Calculated properties

Q: What does rVV10 give for P on the S site (site 4 of 5) in Hf2S5TaTe in P3m1 (1 out of 20)?
A: The D(E) averaged from about 0.4 eV below to about 0.4 eV above EF is 0.403 states/eV per atom.

Q: What does r²SCAN give for neutral antisite Ga on the P sublattice in AsGa4PSb2 in Pmm2 (32-atom host supercell) (remark: doubtful)?
A: The total magnetic moment per cell is 0.296 μB and the highest spin magnetic moment among all atomic sites is 0.040 μB.

Q: What does r2SCAN+D4 give for the (11-20) surface of Al2PAs in R-3m (9.0 Å film)?
A: The specific surface energy is 0.92 J/m^2.

Task: estimate the HSE06 result for neutral antisite Se on the Ga sublattice in a sheet of GaSe (36-atom host supercell) (remark: doubtful).
Answer: E_vac − E_CBM 4.80 eV